Simulation summary

NiPt (Amm2, No. 38), -0.5% [001] uniaxial strain; DFT-PBEsol; reflectance at 589 nm: 69.90 %; refractive index at 589 nm: 2.460; extinction coefficient at 589 nm: 4.552; refractive index at 193 nm: 1.414; extinction coefficient at 193 nm: 1.577